First-principles data

Within r2SCAN+rVV10, a Re (0001) coating on TiO₂ (101) (anatase type) is found to have an interfacial spacing d of 1.86 angstrom.

Within r2SCAN+rVV10, TiAl(101) on NaCl(001) (rock salt structure) is found to have an interfacial spacing d of 2.87 angstrom.

Within r2SCAN+rVV10, NiAl(110) on Li2O(111) (antifluorite structure) is found to have an interfacial spacing d of 2.69 angstrom.

Within r2SCAN+rVV10, an AgMg (110) coating on β-NaFeO2-type MgSiN₂ (100) is found to have an interfacial spacing d of 2.11 angstrom.

RuAl(110) on HfO2(001) (tetragonal zirconia structure) was studied in r2SCAN+rVV10, where its interfacial spacing d equals 1.71 angstrom.

Within r2SCAN+rVV10, an Ir (111) coating on molybdenum disilicide-type WSi₂ (110) is found to have an interfacial spacing d of 2.01 angstrom.

a Sn (100) coating on rock salt-type HfC (110) was studied in r2SCAN+rVV10, where its interfacial spacing d equals 2.27 angstrom.

Within r2SCAN+rVV10, a Mo (110) coating on Hf-terminated orthorhombic perovskite-type SrHfO₃ (010) is found to have an interfacial spacing d of 1.90 angstrom.

a Cu₃Au (111) coating on SiC (110) (zinc blende type) was studied in r2SCAN+rVV10, where its interfacial spacing d equals 1.96 angstrom.

Within r2SCAN+rVV10, an Ag (001) coating on lithium metasilicate-type Li₂SiO₃ (100) is found to have an interfacial spacing d of 2.52 angstrom.

a Ni (111) coating on wurtzite-type BeO (112̄0) was studied in r2SCAN+rVV10, where its interfacial spacing d equals 2.08 angstrom.

a Cu (111) coating on TiAl-terminated antiperovskite-type Ti₃AlC (001) was studied in r2SCAN+rVV10, where its interfacial spacing d equals 2.11 angstrom.

a W (110) coating on orthorhombic perovskite-type YAlO₃ (010) was studied in r2SCAN+rVV10, where its interfacial spacing d equals 1.81 angstrom.

Within r2SCAN+rVV10, a Nb (110) coating on rhombohedral perovskite-type LaAlO₃ (112̄0) is found to have an interfacial spacing d of 1.62 angstrom.

a Sn (100) coating on SiC (110) (zinc blende type) was studied in r2SCAN+rVV10, where its interfacial spacing d equals 2.08 angstrom.

Within r2SCAN+rVV10, an Au (001) coating on TiO₂ (110) (brookite type) is found to have an interfacial spacing d of 2.12 angstrom.

Within r2SCAN+rVV10, a Rh (111) coating on rock salt-type NaCl (001) is found to have an interfacial spacing d of 2.76 angstrom.

Within r2SCAN+rVV10, TiN(001) on V-ended VB2(0001) (aluminium diboride structure) is found to have an interfacial spacing d of 1.99 angstrom.

a Ni (001) coating on TiO₂ (110) (brookite type) was studied in r2SCAN+rVV10, where its interfacial spacing d equals 1.49 angstrom.

Within r2SCAN+rVV10, an Y (0001) coating on fluorite-type BaF₂ (110) is found to have an interfacial spacing d of 2.33 angstrom.

a TiN (001) coating on Al₂O₃ (011̄2) (corundum type) was studied in r2SCAN+rVV10, where its interfacial spacing d equals 2.16 angstrom.

Nb(110) on MoN(10−10) (δ-MoN structure) was studied in r2SCAN+rVV10, where its interfacial spacing d equals 1.58 angstrom.

a Cu₃Au (111) coating on matlockite-type LaOBr (001) was studied in r2SCAN+rVV10, where its interfacial spacing d equals 2.95 angstrom.

a Ta (110) coating on delafossite-type PtCoO₂ (011̄2) was studied in r2SCAN+rVV10, where its interfacial spacing d equals 1.61 angstrom.